According to r2SCAN, Ir1 Ta1 Ti2 in Ama2, orthorhombic has an a of 5.051 angstrom, a unit-cell parameter b of 7.144 angstrom, a lattice constant c of 7.118 angstrom, a crystal density of 12.13 g cm⁻³, a ⟨d_NN⟩ of 2.590 angstrom and a d_min(Ir–any atom) of 2.802 angstrom.
At the HSE06 level, ordered Rb₀.₇₅K₀.₂₅InSbH in R3m, rhombohedral shows a calculated bandgap energy of 1.39 eV.